{"formula": "Mg3Al4", "sg": "C2/m", "case": "+2% biaxial strain in the (001) plane, other dimensions held", "xc": "PBE", "remark": "doubtful: it includes the strain energy of another functional's geometry", "ΔE vs. the undeformed cell [meV per atom]": -7.928}
{"formula": "ordered AlAs₀.₅Sb₀.₅", "sg": "#160", "case": "(101̄0) plane strained biaxially by +0.8%", "xc": "SevenNet-0 (machine-learned potential)", "ΔE vs. the undeformed cell [meV per atom]": 0.933, "mean in-plane normal stress in the tension-positive convention [GPa]": 0.702}
{"formula": "HfCl₄", "sg": "#13", "case": "(001) plane strained biaxially by +1.5%", "xc": "PET-OMat-S+D3(BJ) (machine-learned potential)", "ΔE vs. the undeformed cell [meV per atom]": 0.710, "mean in-plane normal stress in the tension-positive convention [GPa]": 0.255}
{"formula": "wurtzite CdS", "sg": "P63mc", "case": "+4.5% shear strain between [11-20] and [0001]", "xc": "MACE-MPA-0+D3(BJ) (machine-learned potential)", "ΔE vs. the undeformed cell [meV per atom]": 1.629, "stress in shear [GPa]": 0.464}
{"formula": "W₆Ta", "sg": "#69", "case": "(010) plane strained biaxially by -1%", "xc": "EAM (force field)", "ΔE vs. the undeformed cell [meV per atom]": 5.426, "mean in-plane normal stress in the tension-positive convention [GPa]": -5.507}
{"formula": "Sc₃BSn", "sg": "#221", "case": "uniaxially strained by +2% along [111], zero transverse strain", "xc": "PET-OMat-S (machine-learned potential)", "ΔE vs. the undeformed cell [meV per atom]": 4.153, "tension-positive uniaxial stress [GPa]": 3.215}
{"formula": "Ti2SnO6", "sg": "C2", "case": "-1% biaxial strain in the (001) plane", "xc": "r2SCAN", "ΔE vs. the undeformed cell [meV per atom]": 0.689, "mean in-plane normal stress in the tension-positive convention [GPa]": -0.251}
{"formula": "In4Al2N5P", "sg": "Cm", "case": "+3.6% biaxial strain in the (001) plane, other dimensions held", "xc": "PET-OMAD-S (machine-learned potential)", "ΔE vs. the undeformed cell [meV per atom]": 33.45, "mean in-plane normal stress in the tension-positive convention [GPa]": 9.193}
{"formula": "ordered RbMg₀.₅Zn₀.₅F₃", "sg": "#123", "case": "(001) plane strained biaxially by +0.75%", "xc": "PET-OMAD-S (machine-learned potential)", "ΔE vs. the undeformed cell [meV per atom]": 0.627, "mean in-plane normal stress in the tension-positive convention [GPa]": 0.968}
{"formula": "Al₄Cu₁₁Ag", "sg": "#115", "case": "(001) plane strained biaxially by +0.5%", "xc": "PBE", "remark": "doubtful", "ΔE vs. the undeformed cell [meV per atom]": 0.381}
{"formula": "SnGeSi₁₀", "sg": "#8", "case": "-3% (100) biaxial strain, out-of-plane dimension fixed", "xc": "AM05", "ΔE vs. the undeformed cell [meV per atom]": 27.50, "mean in-plane normal stress in the tension-positive convention [GPa]": -7.263}
{"formula": "GaIn₄AlTe₃Se₃", "case": "sheet, in-plane εxx = εyy = +0.75%", "xc": "PBEsol", "ΔE vs. the undeformed cell [meV per atom]": 0.592, "average in-plane stress (tensile positive) [N/m]": 0.514}
{"formula": "BiTe", "sg": "#225", "case": "(110) plane strained biaxially by +1.5%", "xc": "GFN1-xTB (tight binding)", "ΔE vs. the undeformed cell [meV per atom]": 2.643, "mean in-plane normal stress in the tension-positive convention [GPa]": 0.963}
{"formula": "Pb₂BiLiO₆", "sg": "#146", "case": "(0001) plane strained biaxially by -1.5%", "xc": "vdW-DF-C09", "ΔE vs. the undeformed cell [meV per atom]": 3.478, "mean in-plane normal stress in the tension-positive convention [GPa]": -2.629}
{"formula": "MgPb2TeO6", "sg": "Fm-3m", "case": "+1% biaxial strain in the (001) plane", "xc": "r2SCAN", "ΔE vs. the undeformed cell [meV per atom]": 1.628, "mean in-plane normal stress in the tension-positive convention [GPa]": 2.292}
{"formula": "Ce2HfO6", "sg": "Immm", "case": "+3% uniaxial strain along [100]", "xc": "PET-OMat-S (machine-learned potential)", "ΔE vs. the undeformed cell [meV per atom]": 5.550, "tension-positive uniaxial stress [GPa]": 4.671}
{"formula": "ordered Hf₀.₅Ti₀.₅SnO₄", "sg": "#156", "case": "+0.5% uniaxial deformation along [0001]", "xc": "PBE", "ΔE vs. the undeformed cell [meV per atom]": 0.105, "tension-positive uniaxial stress [GPa]": 0.274}
{"formula": "ordered Zr₀.₅Ti₀.₅O₂", "sg": "#13", "case": "+2% (010) biaxial strain, out-of-plane dimension fixed", "xc": "HSE06", "remark": "doubtful: it includes the strain energy of another functional's geometry", "ΔE vs. the undeformed cell [meV per atom]": 14.23}
{"formula": "Ni₇IrSi₈", "sg": "#8", "case": "+3% (001) biaxial strain, out-of-plane dimension fixed", "xc": "PBEsol", "remark": "doubtful", "ΔE vs. the undeformed cell [meV per atom]": 28.11}
{"formula": "Mo₄Ta₂CN₅", "sg": "#156", "case": "(0001) plane strained biaxially by -1%", "xc": "MACE-MPA-0 (machine-learned potential)", "ΔE vs. the undeformed cell [meV per atom]": 4.279, "mean in-plane normal stress in the tension-positive convention [GPa]": -6.736}
{"formula": "WVN₂", "sg": "#25", "case": "-1.6% uniaxial deformation along [001]", "xc": "PET-OMat-S (machine-learned potential)", "ΔE vs. the undeformed cell [meV per atom]": 4.279, "tension-positive uniaxial stress [GPa]": -8.929}
{"formula": "In2Ga6TeSe7", "sg": "P3m1", "case": "+3.6% shear strain between [1-100] and [0001]", "xc": "PET-OMAD-S+D3(BJ) (machine-learned potential)", "ΔE vs. the undeformed cell [meV per atom]": 1.166, "stress in shear [GPa]": 0.372}
{"formula": "ordered In₀.₁₂₅Ga₀.₇₅Al₀.₁₂₅N", "sg": "#111", "case": "(001) plane strained biaxially by -2.4%", "xc": "GFN1-xTB (tight binding)", "ΔE vs. the undeformed cell [meV per atom]": 6.773, "mean in-plane normal stress in the tension-positive convention [GPa]": -3.460}
{"formula": "FeNi₃", "sg": "#166", "case": "(0001) plane strained biaxially by +3%", "xc": "EAM (force field)", "ΔE vs. the undeformed cell [meV per atom]": 19.41, "mean in-plane normal stress in the tension-positive convention [GPa]": 8.508}
{"formula": "ordered Cd₀.₅Zn₀.₅Cl₂", "case": "sheet, in-plane εxx = εyy = +2%", "xc": "PBE", "ΔE vs. the undeformed cell [meV per atom]": 3.406, "average in-plane stress (tensile positive) [N/m]": 0.827}
{"formula": "hexagonal Laves phase Os₂Y", "case": "(0001) plane strained biaxially by -1.5%", "xc": "LDA", "remark": "doubtful", "ΔE vs. the undeformed cell [meV per atom]": 8.862}
{"formula": "GaTe", "case": "sheet, in-plane εxx = εyy = +0.75%", "xc": "MACE-MPA-0+D3(BJ) (machine-learned potential)", "ΔE vs. the undeformed cell [meV per atom]": 0.921, "average in-plane stress (tensile positive) [N/m]": 0.537}
{"formula": "GeBi2S2Te2", "case": "sheet, +0.5% biaxial strain in its plane", "xc": "MACE-MPA-0 (machine-learned potential)", "ΔE vs. the undeformed cell [meV per atom]": 0.316, "average in-plane stress (tensile positive) [N/m]": 0.450}
{"formula": "Si₂CGe", "sg": "#115", "case": "(001) plane strained biaxially by -2%", "xc": "PBE", "remark": "doubtful", "ΔE vs. the undeformed cell [meV per atom]": 8.450}
{"formula": "ordered Si₀.₁₂₅Ge₀.₈₇₅", "sg": "#215", "case": "(001) plane strained biaxially by -1.5%", "xc": "Tersoff (force field)", "ΔE vs. the undeformed cell [meV per atom]": 4.952, "mean in-plane normal stress in the tension-positive convention [GPa]": -2.414}
{"formula": "ordered In₀.₃₇₅Ga₀.₆₂₅N", "sg": "#6", "case": "(001) plane strained biaxially by +1.5%", "xc": "PBEsol", "ΔE vs. the undeformed cell [meV per atom]": 5.287, "mean in-plane normal stress in the tension-positive convention [GPa]": 4.489}
{"formula": "ordered GeS₀.₂₅Te₀.₇₅", "sg": "#6", "case": "(010) plane strained biaxially by +1.5%", "xc": "r²SCAN+rVV10", "ΔE vs. the undeformed cell [meV per atom]": 2.466, "mean in-plane normal stress in the tension-positive convention [GPa]": 1.052}